DFT results

the O-for-C substitution in the near-interface region of SiO2 on polar-oriented 4H-SiC (depth 6.2 Å in 4H-SiC from interface 2, C-face (000-1) 4H-SiC/SiO2, 4-fold Si-coordinated site) was studied in TASK (remark: one site in one model; shallow levels aren't counted), where its thermodynamically stable charge state with EF at the 4H-SiC valence band maximum equals 2 e and its stable defect charge in the n-type limit (EF = E_CBM) of 4H-SiC equals 0.00 e.